Calculated properties

We ran optB88-vdW on P substituting for C in NbSiC2 (P-4m2) (1 in 16) and found that its average DOS within approximately ±0.4 eV of the Fermi level is 0.484 states/eV per atom.

When triclinic MnSb2Se4 (P-1) is calculated with optB86b-vdW (remark: not the ground state), the average DOS within approximately ±0.4 eV of the Fermi level is 0.113 states/eV per atom and the maximum spin magnetic moment on a single atom is 4.204 μB.